Calculated properties

Calculations on a neutral missing Se atom (v$_{\mathrm{Se}}$) in a sheet of ordered GaSe$_{0.5}$S$_{0.5}$ (simulation box of 32 atoms) with LDA yield an ionization energy of 5.8 eV.
With r2SCAN, we obtain for a (010)-oriented surface of Al$_3$NPAs (Imm2) (d$_{slab}$ = 5.5 Å) an ionization energy of 4.8 eV.
With LDA, we obtain for an isolated sheet of δ-gallium monoselenide (4L) (remark: doubtful) an ionization energy of 5.5 eV. In the lab, GaSe (phase not stated) shows an ionisation energy of 5.4 eV.
With HSE06@PBE, we obtain for a (10$\bar{1}$1) surface slab of lithium metaniobate (t ≈ 9 Å, outermost O atoms replaced with S) an ionization energy of 7.7 eV.
Calculations on the (010) surface of InGaAl2N4 (Cm) (4.8 Å film) with LDA yield an ionization energy of 5.5 eV.
Calculations on a (010)-oriented surface of ordered Cd$_{0.5}$Zn$_{0.5}$O (Pmc2$_1$) (d$_{slab}$ = 18.2 Å) with LDA yield an ionization energy of 5.9 eV.
Calculations on a (100)-oriented surface of ordered Si$_{0.5}$Sn$_{0.5}$ (Pmma) (H-terminated 4.1 Å slab) with HSE06 yield an ionization energy of 5.3 eV.
With r²SCAN+D3(BJ), we obtain for an isolated sheet of Hf$_3$S$_5$Se (Cm) (1L nanosheet) an ionization energy of 6.4 eV.
Calculations on a (100)-oriented surface of thallium gallium ditelluride (I4/mcm) (d$_{slab}$ = 4.2 Å) with PBEsol yield an ionization energy of 5.2 eV.
Calculations on a 2D sheet of rhombohedral GeBiSbTe₄ (R3m) (2 layers thick) with r²SCAN+rVV10 (remark: doubtful) yield an ionization energy of 4.3 eV.
Calculations on the (100) surface of In2GaAs3 (I-4m2) (4.2 Å film) with HSE03 yield an ionization energy of 5.3 eV.
With PBEsol, we obtain for the (110) surface of monoclinic NaOH (P21/m) (9.4 Å film) an ionization energy of 4.3 eV.
With HSEsol, we obtain for a (100)-oriented surface of titanium orthosilicate (Cmmm) (d$_{slab}$ = 15.7 Å) an ionization energy of 8.7 eV.
Calculations on a (100)-oriented surface of VTiO$_4$ (P$\bar{4}$2$_1$m) (d$_{slab}$ = 9.1 Å) with r²SCAN+rVV10 yield an ionization energy of 5.8 eV.
With PBEsol, we obtain for the (11-20) surface of ZnHfO3 (R3c) (10.6 Å film) an ionization energy of 6.8 eV.
Calculations on an isolated sheet of cadmium dichloride (R$\bar{3}$m) (2L) with LDA yield an ionization energy of 8.2 eV.
With PBEsol, we obtain for a (11$\bar{2}$0)-oriented surface of ordered Hg$_{0.5}$Zn$_{0.5}$S (P3m1) (d$_{slab}$ = 7.9 Å) an ionization energy of 5.9 eV.
Calculations on a (100)-oriented surface of ZnCd$_2$S$_2$Se (Imm2) (d$_{slab}$ = 4.1 Å) with PBEsol yield an ionization energy of 5.9 eV.
With PBEsol, we obtain for a sheet of InS (P63/mmc) (2 layers) an ionization energy of 6.1 eV.
With PBE, we obtain for the (11-20) surface of Li2HfF6 (P-31m) (7.5 Å film) an ionization energy of 7.6 eV.
With PBEsol, we obtain for a sheet of SbGaSe2S (remark: doubtful) an ionization energy of 5.5 eV.
With HSE06, we obtain for an isolated sheet of BiSbTe$_3$ (P2/m) (2L) an ionization energy of 5.0 eV.
Calculations on O substituting for F (1-fold site) in a sheet of VF4 (6.25% O) with LDA yield an ionization energy of 7.5 eV.
With HSE06@PBE, we obtain for a (11$\bar{2}$0)-oriented surface of MoSnSrO$_6$ (P312) (d$_{slab}$ = 5.3 Å) an ionization energy of 8.3 eV.